Relaxed structures from a DFT study of Zr (P63/mmc); in shear on (10-10) along [-12-10]

They can include metastable forms, forms that only their symmetry keeps from distorting, and reference structures, such as a clean host or a free molecule. Many lattices were held, and may come from another functional.

The crystal (Zr), relaxed in r2SCAN with its shear strain held at 1.4% and its other strains free:
{"group": "P2_1/m", "cell": {"a": 3.227, "b": 5.152, "c": 3.246, "beta": 119.39}, "sites": [["Zr", "2e", 0.1668, 0.25, 0.3293]]}

The crystal (Zr), relaxed in r2SCAN with its shear strain held at 3.5% and its other strains free:
{"group": "P2_1/m", "cell": {"a": 3.201, "b": 5.148, "c": 3.246, "beta": 118.44}, "sites": [["Zr", "2e", 0.1669, 0.25, 0.8246]]}

The crystal (Zr), relaxed in r2SCAN with its shear strain held at 7% and its other strains free:
{"group": "P2_1/m", "cell": {"a": 3.168, "b": 5.128, "c": 3.24, "beta": 116.7}, "sites": [["Zr", "2e", 0.1704, 0.25, 0.3182]]}

The crystal (Zr), relaxed in r2SCAN with its shear strain held at 10.5% and its other strains free:
{"group": "P2_1/m", "cell": {"a": 3.162, "b": 5.059, "c": 3.227, "beta": 114.63}, "sites": [["Zr", "2e", 0.1786, 0.25, 0.3146]]}

The crystal (Zr), relaxed in r2SCAN with its shear strain held at 14% and its other strains free:
{"group": "P2_1/m", "cell": {"a": 3.167, "b": 4.978, "c": 3.209, "beta": 112.48}, "sites": [["Zr", "2e", 0.1868, 0.25, 0.8113]]}

The crystal (Zr), relaxed in r2SCAN with its shear strain held at 5.25% and its other strains free:
{"group": "P2_1/m", "cell": {"a": 3.183, "b": 5.139, "c": 3.243, "beta": 117.59}, "sites": [["Zr", "2e", 0.1683, 0.25, 0.3213]]}

The crystal (Zr), relaxed in r2SCAN with its shear strain held at 6.12% and its other strains free:
{"group": "P2_1/m", "cell": {"a": 3.175, "b": 5.134, "c": 3.242, "beta": 117.15}, "sites": [["Zr", "2e", 0.1693, 0.25, 0.8199]]}

The crystal (Zr), relaxed in r2SCAN with its shear strain held at 7.88% and its other strains free:
{"group": "P2_1/m", "cell": {"a": 3.163, "b": 5.118, "c": 3.237, "beta": 116.21}, "sites": [["Zr", "2e", 0.1723, 0.25, 0.8173]]}

The crystal (Zr), relaxed in r2SCAN with its shear strain held at 9.63% and its other strains free:
{"group": "P2_1/m", "cell": {"a": 3.159, "b": 5.085, "c": 3.23, "beta": 115.18}, "sites": [["Zr", "2e", 0.1764, 0.25, 0.8156]]}

The crystal (Zr), relaxed in r2SCAN with its shear strain held at 8.75% and its other strains free:
{"group": "P2_1/m", "cell": {"a": 3.159, "b": 5.106, "c": 3.233, "beta": 115.72}, "sites": [["Zr", "2e", 0.1742, 0.25, 0.8165]]}

The crystal (Zr), relaxed in PBEsol with its shear strain held at 1.4% and its other strains free:
{"group": "P2_1/m", "cell": {"a": 3.168, "b": 5.114, "c": 3.186, "beta": 119.38}, "sites": [["Zr", "2e", 0.3332, 0.75, 0.1715]]}

The crystal (Zr), relaxed in PBEsol with its shear strain held at 3.5% and its other strains free:
{"group": "P2_1/m", "cell": {"a": 3.143, "b": 5.109, "c": 3.185, "beta": 118.42}, "sites": [["Zr", "2e", 0.333, 0.75, 0.6781]]}

The crystal (Zr), relaxed in PBEsol with its shear strain held at 10.5% and its other strains free:
{"group": "P2_1/m", "cell": {"a": 3.128, "b": 4.978, "c": 3.154, "beta": 114.3}, "sites": [["Zr", "2e", 0.1848, 0.25, 0.8136]]}

The crystal (Zr), relaxed in PBEsol with its shear strain held at 5.25% and its other strains free:
{"group": "P2_1/m", "cell": {"a": 3.125, "b": 5.1, "c": 3.18, "beta": 117.54}, "sites": [["Zr", "2e", 0.3308, 0.75, 0.6824]]}

The crystal (Zr), relaxed in PBEsol with its shear strain held at 6.12% and its other strains free:
{"group": "P2_1/m", "cell": {"a": 3.12, "b": 5.091, "c": 3.176, "beta": 117.05}, "sites": [["Zr", "2e", 0.3287, 0.75, 0.6839]]}

The crystal (Zr), relaxed in PBEsol with its shear strain held at 8.75% and its other strains free:
{"group": "P2_1/m", "cell": {"a": 3.125, "b": 5.022, "c": 3.163, "beta": 115.39}, "sites": [["Zr", "2e", 0.3191, 0.75, 0.6845]]}

The crystal (Zr), relaxed in PBEsol with its shear strain held at 7.88% and its other strains free:
{"group": "P2_1/m", "cell": {"a": 3.12, "b": 5.052, "c": 3.167, "beta": 115.97}, "sites": [["Zr", "2e", 0.3223, 0.75, 0.6844]]}

The crystal (Zr), relaxed in PBEsol with its shear strain held at 7.44% and its other strains free:
{"group": "P2_1/m", "cell": {"a": 3.117, "b": 5.066, "c": 3.169, "beta": 116.27}, "sites": [["Zr", "2e", 0.3244, 0.75, 0.6847]]}

The crystal (Zr), relaxed in PBEsol with its shear strain held at 7% and its other strains free:
{"group": "P2_1/m", "cell": {"a": 3.117, "b": 5.076, "c": 3.172, "beta": 116.54}, "sites": [["Zr", "2e", 0.3261, 0.75, 0.6846]]}

The crystal (Zr), relaxed in RPBE with its shear strain held at 1.4% and its other strains free:
{"group": "P2_1/m", "cell": {"a": 3.242, "b": 5.204, "c": 3.261, "beta": 119.39}, "sites": [["Zr", "2e", 0.1668, 0.25, 0.829]]}

The crystal (Zr), relaxed in RPBE with its shear strain held at 3.5% and its other strains free:
{"group": "P2_1/m", "cell": {"a": 3.217, "b": 5.199, "c": 3.26, "beta": 118.43}, "sites": [["Zr", "2e", 0.1672, 0.25, 0.8247]]}

The crystal (Zr), relaxed in RPBE with its shear strain held at 7% and its other strains free:
{"group": "P2_1/m", "cell": {"a": 3.188, "b": 5.172, "c": 3.252, "beta": 116.62}, "sites": [["Zr", "2e", 0.172, 0.25, 0.8197]]}

The crystal (Zr), relaxed in RPBE with its shear strain held at 10.5% and its other strains free:
{"group": "P2_1/m", "cell": {"a": 3.189, "b": 5.092, "c": 3.237, "beta": 114.49}, "sites": [["Zr", "2e", 0.1809, 0.25, 0.8158]]}

The crystal (Zr), relaxed in RPBE with its shear strain held at 5.25% and its other strains free:
{"group": "P2_1/m", "cell": {"a": 3.2, "b": 5.19, "c": 3.257, "beta": 117.56}, "sites": [["Zr", "2e", 0.169, 0.25, 0.8218]]}

The crystal (Zr), relaxed in RPBE with its shear strain held at 6.12% and its other strains free:
{"group": "P2_1/m", "cell": {"a": 3.193, "b": 5.183, "c": 3.255, "beta": 117.1}, "sites": [["Zr", "2e", 0.1705, 0.25, 0.8206]]}

The crystal (Zr), relaxed in RPBE with its shear strain held at 8.75% and its other strains free:
{"group": "P2_1/m", "cell": {"a": 3.184, "b": 5.141, "c": 3.245, "beta": 115.59}, "sites": [["Zr", "2e", 0.1765, 0.25, 0.3177]]}

The crystal (Zr), relaxed in RPBE with its shear strain held at 7.83% and its other strains free:
{"group": "P2_1/m", "cell": {"a": 3.185, "b": 5.161, "c": 3.248, "beta": 116.14}, "sites": [["Zr", "2e", 0.1742, 0.25, 0.8186]]}
